[LAK] O on N's site in a stack of orthorhombic Hf0.5Zr0.5O2 between TiN(111) electrodes with 5.6 more O per nm², at a depth of 1.1 Å into the electrode from interface 1, bonded to 6 Ti, 6.3×10¹³ cm⁻² (remark: one site in one model; not checked against measurements): ΔEf at the gate-electrode Fermi level, O₂ and N₂ molecules as references = -1.29 eV